We ran DFT-HSE06 on a neutral selenium vacancy defect in Cd<sub>2</sub>SSe (I4<sub>1</sub>/amd) (calculated in a cell of 32 atoms) and found that its calculated largest E<sub>g</sub> near the Fermi energy is 0.255 eV and its calculated ε(lowest unoccupied) − ε(highest occupied) is 0.000 eV.

When NiO<sub>6</sub>Ta<sub>2</sub> (P4<sub>2</sub>/mnm) is calculated with PBEsol+DMFT, the highest long-lived on-site d-electron moment in the paramagnetic (PM) phase is 1.858 μ_B and the largest instantaneous d-shell moment m<sub>inst</sub> is 1.901 μ_B.

We ran DFT-r2SCAN on the (10-11) surface of Ge<sub>4</sub>PdPt<sub>2</sub> (R-3m) (film 10.2 angstroms in thickness) and found that its specific surface energy is 0.82 J/m^2.

We ran DFT-r2SCAN on the (010) surface of AsBiS<sub>3</sub> (Pnma) (film 3.8 angstroms in thickness) and found that its ionization potential is 5.73 eV.

When a Cs2HgSnTe4(100) slab (I-42m) (film 13.5 angstroms in thickness) is calculated with DFT-PBEsol, the specific surface energy is 0.17 J/m^2.

We ran MACE-MPA-0 (machine-learned potential) on AgCuOTe (P4/nmm) and found that its minimum optical phonon frequency ω<sub>min</sub> at the Γ point (imaginary modes negative) is 19.17 cm^-1.

When Hf<sub>4</sub>PSi (P4/mcc) is calculated with MVS, the DOS within ~0.4 eV of E<sub>F</sub> is 0.325 states/eV per atom.

When a sheet of ZrSeTe (C2/m) (2 layers) is calculated with TM, the DOS within ~0.2 eV of E<sub>F</sub> is 0.120 states/eV per atom.